Calculated properties

Q: What does DFT (r2SCAN) give for a nearest-neighbor Oᵢ–Sn(Si) pair in low quartz (O₂Si) (charge -2) (remark: such values missed their lab check)?
A: The O 1s XPS binding energy shift from the pristine host (initial-state approximation, one atom 1.0 Å away from the defect center) is -2.93 eV, the O 1s XPS binding energy shift from the pristine host (initial-state approximation, one atom 2.0 Å away from the defect center) is -2.96 eV, the O 1s XPS binding energy shift from the pristine host (initial-state approximation, one atom 2.2 Å away from the defect center) is -2.62 eV, the O 1s XPS binding energy shift from the pristine host (initial-state approximation, one atom 2.7 Å away from the defect center) is -2.29 eV, the O 1s XPS binding energy shift from the pristine host (initial-state approximation, one atom 2.8 Å away from the defect center) is -2.20 eV and the O 1s XPS binding energy shift from the pristine host (initial-state approximation, one atom 3.0 Å away from the defect center) is -2.26 eV.

Q: What does DFT (r2SCAN) give for a nearest-neighbor V(O)–F(O) pair in α-Al₂O₃ (R3̄c) (charge -1) (remark: such values missed their lab check)?
A: The O 1s XPS binding energy shift from the pristine host (initial-state approximation, one atom 2.2 Å away from the defect center) is -0.48 eV, the initial-state O 1s ΔBE referenced to the defect-free host (1 atom, distance to defect center 2.5 Å, algebraic minimum over 2 nonequivalent sites at that distance) is -0.81 eV, the O 1s BE shift vs. defect-free bulk in the initial-state approximation (single atom 2.5 Å from the defect centre, higher-valued of 2 environments at this distance) is -0.57 eV, the O 1s XPS binding energy shift from the pristine host (initial-state approximation, one atom 2.9 Å away from the defect center) is -1.17 eV, the O 1s XPS binding energy shift from the pristine host (initial-state approximation, one atom 3.0 Å away from the defect center) is -0.15 eV and the O 1s XPS binding energy shift from the pristine host (initial-state approximation, one atom 3.2 Å away from the defect center) is -0.32 eV.

Task: estimate the DFT (r2SCAN) result for F on O's site next to F on O's site in monoclinic HfO2 (P21/c) (charge 0, on the O site with 3 Hf at 2.04 to 2.14 Å) (remark: such values missed their lab check).
Answer: initial-state O 1s ΔBE referenced to the defect-free host (1 atom, distance to defect center 2.4 Å, algebraic minimum over 2 nonequivalent sites at that distance) 0.10 eV, O 1s BE shift vs. defect-free bulk in the initial-state approximation (single atom 2.4 Å from the defect centre, higher-valued of 2 environments at this distance) 0.23 eV, O 1s XPS binding energy shift from the pristine host (initial-state approximation, one atom 2.7 Å away from the defect center) -0.05 eV, O 1s XPS binding energy shift from the pristine host (initial-state approximation, one atom 3.0 Å away from the defect center) 0.05 eV, initial-state O 1s ΔBE referenced to the defect-free host (1 atom, distance to defect center 3.2 Å, algebraic minimum over 2 nonequivalent sites at that distance) -0.10 eV and O 1s BE shift vs. defect-free bulk in the initial-state approximation (single atom 3.2 Å from the defect centre, higher-valued of 2 environments at this distance) 0.27 eV

Task: estimate the DFT (r2SCAN) result for Nᵢ in HfO₄Zr (Pc) (polar orthorhombic phase, Hf and Zr in alternate (001) planes, charge +1) (remark: such values missed their lab check).
Answer: O 1s XPS binding energy shift from the pristine host (initial-state approximation, one atom 1.4 Å away from the defect center) 2.18 eV, O 1s XPS binding energy shift from the pristine host (initial-state approximation, one atom 1.5 Å away from the defect center) 2.39 eV, O 1s XPS binding energy shift from the pristine host (initial-state approximation, one atom 2.4 Å away from the defect center) 0.07 eV, O 1s XPS binding energy shift from the pristine host (initial-state approximation, one atom 2.6 Å away from the defect center) 0.17 eV, ΔEB(O 1s) relative to the perfect crystal (initial state, mean of 3 atoms 2.9 Å from the defect centre) 0.16 eV and O 1s XPS binding energy shift from the pristine host (initial-state approximation, one atom 3.0 Å away from the defect center) 0.23 eV

Q: What does DFT (r2SCAN) give for Pt(Ga) in GaInO₄Zn (P2/m) (Ga and Zn ordered in rows, charge -1) (remark: such values missed their lab check)?
A: The ΔEB(O 1s) relative to the perfect crystal (initial state, mean of 2 atoms 2.0 Å from the defect centre) is -0.40 eV, the initial-state O 1s ΔBE referenced to the defect-free host (1 atom, distance to defect center 2.1 Å, algebraic minimum over 2 nonequivalent sites at that distance) is 0.00 eV, the O 1s BE shift vs. defect-free bulk in the initial-state approximation (single atom 2.1 Å from the defect centre, higher-valued of 2 environments at this distance) is 0.22 eV, the O 1s XPS binding energy shift from the pristine host (initial-state approximation, one atom 2.7 Å away from the defect center) is -1.34 eV, the O 1s XPS binding energy shift from the pristine host (initial-state approximation, one atom 3.5 Å away from the defect center) is -0.33 eV and the ΔEB(O 1s) relative to the perfect crystal (initial state, mean of 2 atoms 4.1 Å from the defect centre) is -0.58 eV.